DFT results

formula; space group; system; functional; remark; result
tetragonal PtS; -; under uniaxial strain of -0.75% in the [001] direction; DFT (PBEsol); -; mean electron effective mass 1.12 electron masses
tetragonal AuCuSc₂; P4/mmm, tetragonal; -; DFT (r2SCAN); doubtful: the cell and its end members may not have kept one structure; energy of mixing from ScAu and ScCu in the Pm-3m structure -2.521 meV/atom
B2 RuSi; -; -; DFT (PBE); -; "Drude plasma energy (mean over directions) 5.725 eV; resistivity times mean free path, ρλ (mean over directions) 17.20 10⁻¹⁶ Ω m²"
half-Heusler PdScSb; -; -; DFT (LDA); -; volume 20 Å³ per atom